Calculated properties

Compound, Space group, System, Functional, Result
tetragonal Mg2YGeN, "P4/mmm, #123", -, r²SCAN, Y-4d N(EF) per eV per Y atom 0.038; Ge-4s N(EF) per eV per Ge atom 0.003; Ge-4p N(EF) per eV per Ge atom 0.11; N-2p N(EF) per eV per N atom 0.005
trigonal Y4C, "P-3m1, #164", -, r²SCAN, Y-4d N(EF) per eV per Y atom 0.72; C-2p N(EF) per eV per C atom 0.053
monoclinic HgCuI3, "C2/m, #12", -, r2SCAN+rVV10, number of electrons in occupied 3d states per Cu atom 9.9; centroid of the occupied Cu 3d PDOS (E_VBM = 0) -1.43 eV; number of electrons in occupied 5d states per Hg atom 10; centroid of the occupied Hg 5d PDOS (E_VBM = 0) -7.19 eV; number of electrons in occupied 5p states per I atom 5.4; centroid of the occupied I 5p PDOS (E_VBM = 0) -2.78 eV
monoclinic Cu2MoO7Se, "P2_1/c, #14", -, r2SCAN+U+rVV10, EFG Vzz (Mo) -3.51 ×10²¹ V/m²; molybdenum electric field gradient (EFG) asymmetry parameter 0.75; Mo quadrupolar coupling magnitude 1.87 MHz; highest NQR transition frequency for Mo 0.514 MHz; EFG Vzz (Se) -34.4 ×10²¹ V/m²; selenium electric field gradient (EFG) asymmetry parameter 0.02
monoclinic Mo2FeBi3O12, -, -, r2SCAN+U, VB1–VB2 splitting in the spin channel of the VBM 0.00 eV
cubic IrYb, "Pm-3m, #221", recoil-free γ-ray resonance absorption by iridium-193, r²SCAN, δ(Ir) relative to metallic Ir 1.08 mm/s; electric quadrupole splitting at the iridium nucleus 0.00 mm/s
orthorhombic Cu3NaF6, "Cmmm, #65", -, r2SCAN+U, imaginary part of the interband dielectric function at 3 eV 0.42; imaginary part of the interband dielectric function at 5 eV 0.53
tetragonal In5PdSc, "P4/mmm, #123", -, r²SCAN, Sc-3d N(EF) per eV per Sc atom 0.71; Pd-4d N(EF) per eV per Pd atom 0.20; In-5s N(EF) per eV per In atom 0.11; In-5p N(EF) per eV per In atom 0.22
hexagonal Bi3Zr5, "P6_3/mcm, #193", -, r²SCAN, net spin moment with SOC 1.09 μB per formula unit
cubic Co4NbSc, "F-43m, #216", -, r²SCAN, total magnetic moment per atom 0.73 μ_B/atom
La3BC2Br2, Pnma, -, r²SCAN, ρλ along the worst axis 784 ×10⁻¹⁶ Ω m²
Rb2ReBr2Cl4, I4/mmm, -, r2SCAN+rVV10, EFG Vzz (Rb) 0.60 ×10²¹ V/m²; rubidium electric field gradient (EFG) asymmetry parameter 0.00; Rb quadrupolar coupling magnitude 1.93 MHz; highest NQR transition frequency for Rb 0.964 MHz; EFG Vzz (Re) 7.31 ×10²¹ V/m²; rhenium electric field gradient (EFG) asymmetry parameter 0.00